| formula | space group | functional | energy of formation [eV per atom] | experimental value |
|---|---|---|---|---|
| C16 CuAl₂ | - | DFT (r2SCAN) | -0.16 | formation enthalpy -40.2 kJ/mol (θ) |
| NaScI3 | P6322 | r2SCAN+rVV10 | -1.33 | - |
| SeS₂ | P3̄m1, #164 | r2SCAN+D4 | 0.32 | - |
| Ti₂NbIn | Fm3̄m, #225 | DFT (r2SCAN) | -0.15 | - |
| Pb₂IBr₂Cl | Pmn2₁, #31 | r2SCAN+rVV10 | -1.07 | - |
| SrNiCo₂O₆ | C2/m, #12 | r2SCAN+U | -1.58 | - |
| PtO2 | Pnma | DFT (r2SCAN) | -0.58 | PtO2 (phase not stated): formation enthalpy -134 kJ/mol (298 K) |
| Nb2TcAl | Fm-3m | DFT-PBEsol | -0.10 | - |
| Li₃CaHg₂ | P6/mmm, #191 | DFT-PBEsol | -0.38 | - |
| rock-salt MgS | Fm-3m | DFT (r2SCAN) | -1.68 | formation enthalpy -346 kJ/mol (298.15 K) |
| Heusler Cu₂TiIn | Fm3̄m, #225 | DFT (r2SCAN) | -0.16 | - |
| AlPaWO7 | R3m | DFT (r2SCAN) | -2.99 | - |
| CsCdBi | P6₃/mmc, #194 | r2SCAN+rVV10 | -0.42 | - |
| Sr₂(CO₃)F₂ | Cm, #8 | DFT (r2SCAN) | -3.06 | - |
| LaVN₃ | P1, #1 | DFT (r2SCAN) | -1.25 | - |
| Nd₂CoAlO₆ | R3̄, #148 | r2SCAN+U | -3.09 | - |